| formula | case | functional | remark | E_ads − E_ads(clean surface), positive if weaker [eV] |
|---|---|---|---|---|
| SiH3 adsorbed on Mo(321) precovered with 3.0 (CH3)3CN per nm² | 1.67 nm² cell | optB88-vdW//rev-vdW-DF2 | the same calculation in rev-vdW-DF2 missed its lab check on clean surfaces; the layer has a lower arrangement that the search missed; the search may have missed a lower arrangement of the layer; the clean surface's cell may differ in width | -0.15 |
| BH3 on acac-precovered Ir(211) (1.6 acac/nm²) | 1.82 nm² cell, acac: acetylacetonate | optB88-vdW//rev-vdW-DF2 | the same calculation in rev-vdW-DF2 missed its lab check on clean surfaces; a bond is so stretched that an adsorbate may be little more than its pieces; an adsorbed state may be short-lived; the layer has a lower arrangement that the search missed; the search may have missed a lower arrangement of the layer; the clean surface was searched harder than the layer; the clean surface's cell may differ in width | 0.31 |